Gd3Y13O24 in P1 by HSE → calculated least direct gap 5.54 eV, calculated band gap with spin-orbit coupling 5.50 eV
CaDy2Ta2WN6 in C222_1 by r²SCAN → energy of formation -1.47 eV/atom
InAlO3 in P63/mmc by r2SCAN+rVV10 → bulk modulus 211 GPa
tungsten digermanide in I4/mmm by r2SCAN, from the Fermi surface → mean plasma frequency 2.91 eV